{"compound": "Mg3Pt5", "space_group": "Cmmm", "method": "r2SCAN", "reflectance (450 nm) [%]": 60, "reflectance (550 nm) [%]": 58, "reflectance (633 nm) [%]": 60, "reflectance (650 nm) [%]": 60}
{"compound": "β-Ta2H", "method": "r2SCAN", "reflectance (450 nm) [%]": 48, "reflectance (550 nm) [%]": 50, "reflectance (633 nm) [%]": 49, "reflectance (650 nm) [%]": 49}
{"compound": "orthorhombic actinium ruthenium boride (AcRu2B2)", "space_group": "Fddd, orthorhombic", "method": "r2SCAN", "reflectance (450 nm) [%]": 50, "reflectance (550 nm) [%]": 51, "reflectance (633 nm) [%]": 47, "reflectance (650 nm) [%]": 47}
{"compound": "K5Pb2S5", "space_group": "C2/m", "method": "r2SCAN+rVV10", "reflectance (450 nm) [%]": 17, "reflectance (550 nm) [%]": 21, "reflectance (633 nm) [%]": 19, "reflectance (650 nm) [%]": 18}
{"compound": "monoclinic La4SeBr5", "space_group": "C2/m, monoclinic", "method": "r2SCAN+rVV10", "reflectance (450 nm) [%]": 24, "reflectance (550 nm) [%]": 25, "reflectance (633 nm) [%]": 41, "reflectance (650 nm) [%]": 43}
{"compound": "Y6GeSi2S3", "space_group": "C2/m", "method": "r2SCAN", "reflectance (450 nm) [%]": 33, "reflectance (550 nm) [%]": 35, "reflectance (633 nm) [%]": 37, "reflectance (650 nm) [%]": 38}
{"compound": "hexagonal La-Ni-Al compound LaNi3Al2", "space_group": "P6/mmm, hexagonal", "method": "r2SCAN", "reflectance (450 nm) [%]": 46, "reflectance (550 nm) [%]": 41, "reflectance (633 nm) [%]": 55, "reflectance (650 nm) [%]": 56}
{"compound": "trigonal protactinium neptunium oxide (Pa2NpO6)", "space_group": "P-3m1, trigonal", "method": "r2SCAN+U", "reflectance (450 nm) [%]": 13, "reflectance (550 nm) [%]": 11, "reflectance (633 nm) [%]": 13, "reflectance (650 nm) [%]": 13}